First-principles data

r2SCAN+rVV10 run on Pca2₁ Hf0.5Zr0.5O2 with 3.12% Be on cation sites, compensated by vacancies on 1.56% of O sites, clamped to the polar phase's (111) plane at 0% biaxial strain, in its own lowest orientation, one quasi-random Zr16Hf15BeO63 cell finished: effective coordination number of O = 3.2, average first-shell bond length of O = 2.106 Å